First-principles data

r²SCAN+rVV10 run on alpha-mercuric sulfide finished: total magnetic moment per atom = 0.00 μB per atom
r²SCAN+U run on perovskite InCrO3 finished: largest altermagnetic band splitting = 0.09 eV, mean altermagnetic spin-splitting energy ⟨ΔE⟩ = 0.017 eV, energy of the lowest non-altermagnetic order relative to the lowest altermagnetic order = 3.1 meV per magnetic atom